Computed values

WC predicts that ordered KCl0.5Br0.5(110) (space group P4/mmm, #123) (13.1 Å film) has an ionization energy of 6.12 eV.

PBE0@PBE gives the (0001) surface of α-quartz GeO2 (space group P3221) (7.6 Å film) an ionization energy of 10.02 eV.

PW91 gives the (11-20) surface of delafossite CuRhO2 (space group R-3m) (6.1 Å film) an ionization energy of 4.38 eV.

DFT (LDA) predicts that a two-dimensional structure of Sb2SSeTe (space group R3m, #160) (1 layer) (remark: doubtful) has an ionization energy of 5.69 eV.